DFT results

EuNiCu2 [R3m] was studied in TASK, where its electronic DOS in a window of about ±0.2 eV centered on the Fermi energy equals 1.990 states/eV per atom, its average Fermi velocity equals 1.239 10⁵ m/s, its spin polarization near EF equals 81.65 % and its largest single-site spin moment (m_max) equals 6.550 Bohr magnetons.
Zr5S4 [I4/m] (-0.75% (001) biaxial strain) was studied in DFT-r2SCAN, where its electronic DOS in a window of about ±0.2 eV centered on the Fermi energy equals 0.668 states/eV per atom, its elastic strain energy equals 1.183 meV atom⁻¹ and its ⟨σ∥⟩ (tension positive) equals -1.251 GPa.
Within DFT-PBEsol, FeZn2Al6 [P-62m] (+0.5% (0001) biaxial strain) is found to have an electronic DOS in a window of about ±0.2 eV centered on the Fermi energy of 0.422 states/eV per atom, an elastic strain energy of 0.415 meV atom⁻¹ and a ⟨σ∥⟩ (tension positive) of 1.044 GPa.
Within HSE03, Hf3Ge2 [P4/mbm] (pressure: 10 GPa) is found to have an electronic DOS in a window of about ±0.2 eV centered on the Fermi energy of 0.533 states/eV per atom.
Within HSEsol, L12 Ni3Sn [Pm-3m] (uniaxially strained by +2.4% along [001]) (remark: doubtful: the average over energy may be far from the value at the Fermi level itself, and can even change the other way) is found to have an electronic DOS in a window of about ±0.2 eV centered on the Fermi energy of 0.332 states/eV per atom.
NbCu2Al [P4/mmm] was studied in AM05, where its electronic DOS in a window of about ±0.2 eV centered on the Fermi energy equals 0.630 states/eV per atom and its average Fermi velocity equals 4.876 10⁵ m/s.
Within DFT-HSE06, Mo3Co2NiSi3 [P3m1] (uniaxially strained by -2% along [1-100]) is found to have an electronic DOS in a window of about ±0.2 eV centered on the Fermi energy of 0.386 states/eV per atom, an elastic strain energy of 1.246 meV atom⁻¹ and a uniaxial stress (tension positive) of -1.954 GPa.
Ta2MoRe [Fm-3m] was studied in rSCAN, where its electronic DOS in a window of about ±0.2 eV centered on the Fermi energy equals 0.470 states/eV per atom and its average Fermi velocity equals 7.134 10⁵ m/s.
Within TPSS, V4Mo3Cu [P4/mmm] is found to have an electronic DOS in a window of about ±0.2 eV centered on the Fermi energy of 1.027 states/eV per atom.
Within DFT-r2SCAN, Ga2AlN2Sb [P3m1] is found to have an electronic DOS in a window of about ±0.2 eV centered on the Fermi energy of 0.173 states/eV per atom.
MoRu2Co [Cmcm] was studied in DFT-r2SCAN, where its electronic DOS in a window of about ±0.2 eV centered on the Fermi energy equals 0.653 states/eV per atom.
Within WC, Ti3Pd5 [P4/mmm] is found to have an electronic DOS in a window of about ±0.2 eV centered on the Fermi energy of 0.692 states/eV per atom.
Co6AgAl2 [Fmmm] was studied in DFT-r2SCAN, where its electronic DOS in a window of about ±0.2 eV centered on the Fermi energy equals 0.565 states/eV per atom, its spin polarization near EF equals -40.78 % and its largest single-site spin moment (m_max) equals 1.733 Bohr magnetons.
Within MS-PBEl, Mn2Pd3Ge [P-3m1] (pressure: 6 GPa) is found to have an electronic DOS in a window of about ±0.2 eV centered on the Fermi energy of 0.405 states/eV per atom, a spin polarization near EF of -9.83 % and a largest single-site spin moment (m_max) of 4.048 Bohr magnetons.
Within DFT-r2SCAN, ZrTi5AlAs2 [Amm2] is found to have an electronic DOS in a window of about ±0.2 eV centered on the Fermi energy of 0.399 states/eV per atom.
Within DFT-PBEsol, MnP-type MoAs (-1% (001) biaxial strain) is found to have an electronic DOS in a window of about ±0.2 eV centered on the Fermi energy of 0.577 states/eV per atom, an elastic strain energy of 2.714 meV atom⁻¹ and a ⟨σ∥⟩ (tension positive) of -2.765 GPa.
Within WC, Ag4PbBi [F-43m] is found to have an electronic DOS in a window of about ±0.2 eV centered on the Fermi energy of 0.371 states/eV per atom.
RuCu5 [Cmmm] (pressure: 5 GPa) was studied in DFT-HSE06, where its electronic DOS in a window of about ±0.2 eV centered on the Fermi energy equals 0.391 states/eV per atom.
Within optPBE-vdW, MnP-type PdGe [Pnma] (pressure: 5 GPa) is found to have an electronic DOS in a window of about ±0.2 eV centered on the Fermi energy of 0.255 states/eV per atom.
D022 NbAl3 [I4/mmm] was studied in DFT-HSE06, where its electronic DOS in a window of about ±0.2 eV centered on the Fermi energy equals 0.073 states/eV per atom.
Within DFT-PBEsol, MoCoNi2Si5 [Imm2] (-2% biaxial strain in the (100) plane) is found to have an electronic DOS in a window of about ±0.2 eV centered on the Fermi energy of 0.545 states/eV per atom, an elastic strain energy of 11.73 meV atom⁻¹ and a ⟨σ∥⟩ (tension positive) of -7.208 GPa.
Ti4HfSiN2 [P-6m2] was studied in DFT-HSE06, where its electronic DOS in a window of about ±0.2 eV centered on the Fermi energy equals 0.485 states/eV per atom.
Sn3Te4 [R-3m] was studied in r²SCAN+rVV10, where its electronic DOS in a window of about ±0.2 eV centered on the Fermi energy equals 0.200 states/eV per atom.
Within optB88-vdW, W8Pt [I4/mmm] (pressure: 16 GPa) is found to have an electronic DOS in a window of about ±0.2 eV centered on the Fermi energy of 0.793 states/eV per atom.